Simulation summary

Formula	Space group	Method	Result
FrAuUSe3	Cmcm	r2SCAN+rVV10	Au 5d orbital occupancy per atom 9.6; Au 5d-band center vs. E_F (occupied states) -4.35 eV; U 6d orbital occupancy per atom 2.4; U 5f orbital occupancy per atom 2.9; U 5f-band center vs. E_F (occupied states) -0.92 eV; Se 4p orbital occupancy per atom 4.6
orthorhombic Rb₂LiPuBr₅	No. 36	r2SCAN+U	Rb 4p orbital occupancy per atom 6.0; centre of gravity of the occupied Rb 4p states with respect to the top of the valence band -12.84 eV; Pu 6d orbital occupancy per atom 1.1; centre of gravity of the occupied Pu 6d states with respect to the top of the valence band -5.36 eV; Pu 5f orbital occupancy per atom 6.0; centre of gravity of the occupied Pu 5f states with respect to the top of the valence band -0.42 eV
monoclinic C₂H₂N₁₀Rb₂	No. 14	r2SCAN+rVV10	H 1s orbital occupancy per atom 0.5; centre of gravity of the occupied H 1s states with respect to the top of the valence band -7.31 eV
trigonal LiSrScF₆	No. 163	r2SCAN	Sc 3d orbital occupancy per atom 1.0; centre of gravity of the occupied Sc 3d states with respect to the top of the valence band -1.64 eV; F 2p orbital occupancy per atom 5.7; centre of gravity of the occupied F 2p states with respect to the top of the valence band -0.90 eV
rhombohedral BiCu₃Se₃	No. 148	r2SCAN	Bi 6s orbital occupancy per atom 2.0; centre of gravity of the occupied Bi 6s states with respect to the top of the valence band -10.94 eV; Bi 6p orbital occupancy per atom 2.4; Cu 3d orbital occupancy per atom 9.8; centre of gravity of the occupied Cu 3d states with respect to the top of the valence band -2.22 eV; Se 4p orbital occupancy per atom 4.7
Ba2LuAg5S6	C2/m	r2SCAN	Ag 4d orbital occupancy per atom 9.8; centre of gravity of the occupied Ag 4d states with respect to the top of the valence band -3.63 eV; Ba 5p orbital occupancy per atom 6.0; centre of gravity of the occupied Ba 5p states with respect to the top of the valence band -12.70 eV; Lu 5d orbital occupancy per atom 1.9; Lu 4f orbital occupancy per atom 14
Co3TeO8	R-3m	r2SCAN+U+rVV10	O 2p orbital occupancy per atom 4.9; O 2p-band center vs. E_F (occupied states) -3.80 eV
β-ZrNBr	-	r2SCAN+rVV10	Zr 4d orbital occupancy per atom 2.1; centre of gravity of the occupied Zr 4d states with respect to the top of the valence band -3.29 eV; N 2p orbital occupancy per atom 4.1; centre of gravity of the occupied N 2p states with respect to the top of the valence band -2.75 eV; Br 4p orbital occupancy per atom 5.3; centre of gravity of the occupied Br 4p states with respect to the top of the valence band -2.61 eV
tetragonal BiCrSnO₆	No. 102	r2SCAN+U	Sn 5s orbital occupancy per atom 0.6; centre of gravity of the occupied Sn 5s states with respect to the top of the valence band -7.03 eV; Sn 5p orbital occupancy per atom 0.9; centre of gravity of the occupied Sn 5p states with respect to the top of the valence band -4.59 eV; O 2p orbital occupancy per atom 5.0; centre of gravity of the occupied O 2p states with respect to the top of the valence band -3.10 eV
tetragonal MoO(AsO₄)	No. 85	r2SCAN+U+rVV10	O 2p orbital occupancy per atom 4.9; centre of gravity of the occupied O 2p states with respect to the top of the valence band -3.80 eV
orthorhombic SrMg₂ReN₄	No. 31	r2SCAN	Re 5d orbital occupancy per atom 4.5; centre of gravity of the occupied Re 5d states with respect to the top of the valence band -6.19 eV; N 2p orbital occupancy per atom 4.5; centre of gravity of the occupied N 2p states with respect to the top of the valence band -4.80 eV
orthorhombic Ti₂VGa₃	No. 71	r2SCAN	Ti 3d orbital occupancy per atom 2.9; Ti 3d-band center vs. E_F (occupied states) -1.41 eV; V 3d orbital occupancy per atom 3.9; V 3d-band center vs. E_F (occupied states) -1.45 eV; Ga 4s orbital occupancy per atom 1.1; Ga 4s-band center vs. E_F (occupied states) -6.73 eV
LaIn	Pmma	r2SCAN	La 5d orbital occupancy per atom 2.2; La 5d-band center vs. E_F (occupied states) -1.75 eV; La 4f orbital occupancy per atom 0.1; La 4f-band center vs. E_F (occupied states) -1.04 eV; In 5s orbital occupancy per atom 1.2; In 5s-band center vs. E_F (occupied states) -5.41 eV
tetragonal Ti₂Co₂Ir₂ZnIn	No. 115	r2SCAN	Ti 3d orbital occupancy per atom 2.9; Ti 3d-band center vs. E_F (occupied states) -2.36 eV; Co 3d orbital occupancy per atom 7.9; Co 3d-band center vs. E_F (occupied states) -1.94 eV; Ir 5d orbital occupancy per atom 8.1; Ir 5d-band center vs. E_F (occupied states) -3.03 eV
tetragonal Sr₂Ge₂Sb	No. 127	r2SCAN+rVV10	Ge 4s orbital occupancy per atom 1.6; Ge 4s-band center vs. E_F (occupied states) -8.09 eV; Ge 4p orbital occupancy per atom 3.3; Ge 4p-band center vs. E_F (occupied states) -2.11 eV; Sb 5s orbital occupancy per atom 1.8; Sb 5s-band center vs. E_F (occupied states) -9.13 eV
triclinic C₁₅H₁₁BrO₃S	No. 2	r2SCAN+rVV10	S 3p orbital occupancy per atom 1.7; centre of gravity of the occupied S 3p states with respect to the top of the valence band -7.41 eV; Br 4p orbital occupancy per atom 4.9; centre of gravity of the occupied Br 4p states with respect to the top of the valence band -2.55 eV
orthorhombic Y₃ScSn₂C	No. 71	r2SCAN	Y 4d orbital occupancy per atom 1.9; Sc 3d orbital occupancy per atom 1.7; Sc 3d-band center vs. E_F (occupied states) -2.24 eV; Sn 5s orbital occupancy per atom 1.4; Sn 5s-band center vs. E_F (occupied states) -7.49 eV; Sn 5p orbital occupancy per atom 3.3
monoclinic NaLi₃ZnTeO₆	No. 5	r2SCAN	O 2p orbital occupancy per atom 5.2; centre of gravity of the occupied O 2p states with respect to the top of the valence band -2.30 eV
hexagonal Mg₃Ir₃CuGa₂	No. 189	r2SCAN	Ir 5d orbital occupancy per atom 8.4; Ir 5d-band center vs. E_F (occupied states) -2.61 eV; Cu 3d orbital occupancy per atom 9.8; Cu 3d-band center vs. E_F (occupied states) -3.33 eV; Ga 4s orbital occupancy per atom 1.2; Ga 4s-band center vs. E_F (occupied states) -7.62 eV
cubic Rb₈Ga₅H₁₅	No. 203	r2SCAN	H 1s orbital occupancy per atom 1.3; centre of gravity of the occupied H 1s states with respect to the top of the valence band -2.55 eV
trigonal LaZrNi₂P₂	No. 164	r2SCAN	La 5d orbital occupancy per atom 2.3; La 5d-band center vs. E_F (occupied states) -2.60 eV; La 4f orbital occupancy per atom 0.2; La 4f-band center vs. E_F (occupied states) -2.13 eV; Zr 4d orbital occupancy per atom 3.1; Zr 4d-band center vs. E_F (occupied states) -2.85 eV
orthorhombic SrCaZnSi₃	No. 69	r2SCAN	Zn 3d orbital occupancy per atom 9.9; Zn 3d-band center vs. E_F (occupied states) -8.20 eV; Si 3p orbital occupancy per atom 3.6; Si 3p-band center vs. E_F (occupied states) -3.49 eV
hexagonal BaSrCu₂	No. 187	r2SCAN+rVV10	Ba 5p orbital occupancy per atom 6.0; Ba 5p-band center vs. E_F (occupied states) -14.25 eV; Cu 3d orbital occupancy per atom 9.9; Cu 3d-band center vs. E_F (occupied states) -3.02 eV
Tl5Mg3Br12	P-62m	r2SCAN+rVV10	Tl 6s orbital occupancy per atom 1.9; Tl 6s-band center vs. E_F (occupied states) -3.49 eV; Tl 6p orbital occupancy per atom 0.9; Br 4p orbital occupancy per atom 5.5; Br 4p-band center vs. E_F (occupied states) -1.89 eV
U4FeGa12	Im-3m	r2SCAN	U 6d orbital occupancy per atom 3.1; U 6d-band center vs. E_F (occupied states) -3.04 eV; U 5f orbital occupancy per atom 2.9; U 5f-band center vs. E_F (occupied states) -0.86 eV; Fe 3d orbital occupancy per atom 6.8; Fe 3d-band center vs. E_F (occupied states) -2.52 eV
monoclinic LaPuNBr₃	No. 12	r2SCAN+rVV10	Pu 5f orbital occupancy per atom 5.2; centre of gravity of the occupied Pu 5f states with respect to the top of the valence band -0.85 eV; N 2p orbital occupancy per atom 3.9; centre of gravity of the occupied N 2p states with respect to the top of the valence band -2.63 eV; Br 4p orbital occupancy per atom 5.2; centre of gravity of the occupied Br 4p states with respect to the top of the valence band -3.86 eV
monoclinic Zn₂InGaO₅	No. 8	r2SCAN	Ga 4s orbital occupancy per atom 0.5; centre of gravity of the occupied Ga 4s states with respect to the top of the valence band -6.67 eV; Ga 4p orbital occupancy per atom 0.8; centre of gravity of the occupied Ga 4p states with respect to the top of the valence band -4.66 eV; O 2p orbital occupancy per atom 5.1; centre of gravity of the occupied O 2p states with respect to the top of the valence band -3.25 eV
cubic TlAlO₂	No. 227	r2SCAN	Tl 6s orbital occupancy per atom 1.7; centre of gravity of the occupied Tl 6s states with respect to the top of the valence band -3.99 eV; Tl 6p orbital occupancy per atom 0.6; centre of gravity of the occupied Tl 6p states with respect to the top of the valence band -3.07 eV; Al 3p orbital occupancy per atom 0.8; centre of gravity of the occupied Al 3p states with respect to the top of the valence band -3.64 eV
tetragonal Pd₂TiSb	No. 123	r2SCAN	Pd 4d orbital occupancy per atom 9.3; Pd 4d-band center vs. E_F (occupied states) -3.33 eV; Ti 3d orbital occupancy per atom 2.8; Ti 3d-band center vs. E_F (occupied states) -2.07 eV; Sb 5s orbital occupancy per atom 1.6; Sb 5s-band center vs. E_F (occupied states) -10.18 eV
Co3Ga2Ge2	Immm	r2SCAN	Ge 4s orbital occupancy per atom 1.3; Ge 4s-band center vs. E_F (occupied states) -9.66 eV; Ge 4p orbital occupancy per atom 2.8; Ge 4p-band center vs. E_F (occupied states) -4.68 eV
CsPaGeO5	C2/c	r2SCAN	Ge 4s orbital occupancy per atom 0.6; centre of gravity of the occupied Ge 4s states with respect to the top of the valence band -6.73 eV; Ge 4p orbital occupancy per atom 1.0; centre of gravity of the occupied Ge 4p states with respect to the top of the valence band -3.47 eV; O 2p orbital occupancy per atom 4.8; centre of gravity of the occupied O 2p states with respect to the top of the valence band -1.80 eV
monoclinic Sm₂Cr₂C₃	No. 12	r2SCAN	Sm 5d orbital occupancy per atom 2.1; Cr 3d orbital occupancy per atom 5.0; Cr 3d-band center vs. E_F (occupied states) -2.72 eV; C 2p orbital occupancy per atom 3.2; C 2p-band center vs. E_F (occupied states) -3.52 eV